Simulation summary

A neutral platinum vacancy (VPt) (site 1 of 3) in Y2RhPt5 in Pbam, no. 55 (32-atom cell, from the pure elements) was studied in BLYP (remark: doubtful: it includes the strain energy of another functional's geometry), where its energy of formation equals 0.94 eV. Within PBEsol, a neutral Si-on-Ge antisite (site 4 of 7) in Ge7Si2C3 in Cm (36-atom cell, from the pure elements) is found to have an energy of formation of -0.57 eV. Within r2SCAN, neutral antisite nickel on the silver sublattice (NiAg) in NiAgS4 in P2/c, no. 13 (24-atom cell, from the pure elements) is found to have an energy of formation of -0.05 eV. Within PBEsol, a neutral native indium interstitial (In(i)) in ordered In0.125Al0.875N in Cm, no. 8 (32-atom cell, from the pure elements) is found to have an energy of formation of 10.77 eV. Within BEEF-vdW, a neutral antimony vacancy (VSb) in Pd2AuSnSb in P3m1, no. 156 (30-atom cell, from the pure elements) (remark: doubtful: it includes the strain energy of another functional's geometry) is found to have an energy of formation of 0.98 eV. A neutral indium vacancy (VIn) (site 5 of 8) in In8PAs3Sb4 in Pm, no. 6 (32-atom cell, from the pure elements) was studied in r²SCAN+SOC (remark: doubtful: it includes the strain energy of another functional's geometry), where its energy of formation equals 3.02 eV. Neutral antisite tantalum on the niobium sublattice (TaNb) (site 6 of 6) in TaNb6C3N4 in Cm, no. 8 (42-atom cell, from the pure elements) was studied in HSE06 (remark: doubtful: it includes the strain energy of another functional's geometry), where its energy of formation equals -0.06 eV. Neutral antisite copper on the aluminum sublattice (CuAl) (next to 4 Al and 8 Cu) in Cu7GaAl4 in P-1, no. 2 (24-atom cell, from the pure elements) was studied in OFR2 (remark: doubtful: it includes the strain energy of another functional's geometry), where its energy of formation equals 0.07 eV. Neutral antisite silicon on the niobium sublattice (SiNb) in TiSiNbGe3 in C2, no. 5 (36-atom cell, from the pure elements) was studied in r²SCAN+D3(BJ)-ATM, where its energy of formation equals 4.46 eV. Within r2SCAN, neutral antisite rhodium on the aluminum sublattice (RhAl) in NbRh2Al in P4/mmm, no. 123 (32-atom cell, from the pure elements) is found to have an energy of formation of 3.54 eV. Neutral antisite hafnium on the palladium sublattice (HfPd) (site 2 of 5) in HfPd14Ag in P4/mmm, no. 123 (32-atom cell, from the pure elements) was studied in MACE-MPA-0 (machine-learned potential), where its energy of formation equals -3.61 eV. Neutral antisite tellurium on the selenium sublattice (TeSe) (site 4 of 7) in W3MoSe7Te in Pm, no. 6 (24-atom cell, from the pure elements) was studied in r²SCAN+D3(BJ)-ATM, where its energy of formation equals 0.89 eV. A neutral platinum vacancy (VPt) (next to 8 Pt, 2 W and 2 Zn) in WPt6Zn in P4/mmm, no. 123 (32-atom cell, from the pure elements) was studied in PET-OMat-S (machine-learned potential), where its energy of formation equals 1.59 eV. A neutral palladium vacancy (VPd) (site 3 of 3) in Sr2Pd4P3Sb in P-4m2, no. 115 (30-atom cell, from the pure elements) was studied in PBEsol, where its energy of formation equals 0.84 eV. A neutral phosphorus vacancy (VP) in Ga4N3P in I-42m, no. 121 (32-atom cell, from the pure elements) was studied in TM, where its energy of formation equals 2.66 eV. Within LDA, a neutral native oxygen interstitial (O(i)) in CaZrTi2O7 in C2, no. 5 (33-atom cell, from the pure elements) (remark: doubtful: it includes the strain energy of another functional's geometry) is found to have an energy of formation of 0.22 eV.